monoclinic Ti2NaBrCl8 (C2/c, no. 15) was studied in Boltzmann equation in r2SCAN+U+rVV10, where its off-diagonal share of the phonon thermal conductivity at 300 K in an r2SCAN+U BTE calculation equals 45.00 %, its lattice thermal conductivity along the least conductive direction at 300 K (BTE, r2SCAN+U) equals 0.49 W/m·K, its lattice thermal conductivity anisotropy κ_max/κ_min at 300 K (r2SCAN+U, BTE) equals 1.63, its average phonon linewidth-to-frequency ratio at 300 K from the Boltzmann transport equation with r2SCAN+U equals 6.60 % and its r2SCAN+U+rVV10 mean lattice thermal conductivity κl at 300 K equals 0.61 W/m·K.
Within Boltzmann equation in r2SCAN+U, Zn2VO4 (Imma) is found to have an off-diagonal share of the phonon thermal conductivity at 300 K in an r2SCAN+U BTE calculation of 10.00 % and an average phonon linewidth-to-frequency ratio at 300 K from the Boltzmann transport equation with r2SCAN+U of 3.60 %.
Zn2W3O8 (R-3m) was studied in Boltzmann equation in r2SCAN+U, where its off-diagonal share of the phonon thermal conductivity at 300 K in an r2SCAN+U BTE calculation equals 3.40 %, its lattice thermal conductivity anisotropy κ_max/κ_min at 300 K (r2SCAN+U, BTE) equals 3.27, its lattice thermal conductivity along the least conductive direction at 300 K (BTE, r2SCAN+U) equals 3.89 W/m·K, its average phonon linewidth-to-frequency ratio at 300 K from the Boltzmann transport equation with r2SCAN+U equals 1.11 % and its average lattice thermal conductivity at 300 K (r2SCAN+U) equals 9.80 W/m·K.
Within Boltzmann equation in r2SCAN+U, monoclinic V4BaO9 (P2/c, no. 13) is found to have an off-diagonal share of the phonon thermal conductivity at 300 K in an r2SCAN+U BTE calculation of 11.67 % and an average frequency-normalised phonon broadening at 300 K at the r2SCAN+U level of 1.8 %.
Within Boltzmann equation in r2SCAN+U, Lu3CuO6 (P-1) is found to have an off-diagonal share of the phonon thermal conductivity at 300 K in an r2SCAN+U BTE calculation of 4.21 %, an average frequency-normalised phonon broadening at 300 K at the r2SCAN+U level of 2.7 % and an average lattice thermal conductivity at 300 K (r2SCAN+U) of 7.66 W/m·K.
monoclinic PtNiO3 (C2/m, no. 12) was studied in Boltzmann equation in r2SCAN+U, where its off-diagonal share of the phonon thermal conductivity at 300 K in an r2SCAN+U BTE calculation equals 1.94 % and its average phonon linewidth-to-frequency ratio at 300 K from the Boltzmann transport equation with r2SCAN+U equals 1.41 %.
rhombohedral CoBe4CuO6 (R3m, no. 160) was studied in Boltzmann equation in r2SCAN+U, where its off-diagonal share of the phonon thermal conductivity at 300 K in an r2SCAN+U BTE calculation equals 0.13 %, its lattice thermal conductivity anisotropy κ_max/κ_min at 300 K (r2SCAN+U, BTE) equals 4.87, its lattice thermal conductivity along the least conductive direction at 300 K (BTE, r2SCAN+U) equals 32.33 W/m·K, its average phonon linewidth-to-frequency ratio at 300 K from the Boltzmann transport equation with r2SCAN+U equals 0.30 % and its average lattice thermal conductivity at 300 K (r2SCAN+U) equals 115.7 W/m·K.
triclinic LaNiO4 (P-1, no. 2) was studied in Boltzmann equation in r2SCAN+U, where its off-diagonal share of the phonon thermal conductivity at 300 K in an r2SCAN+U BTE calculation equals 2.74 % and its average frequency-normalised phonon broadening at 300 K at the r2SCAN+U level equals 2.5 %.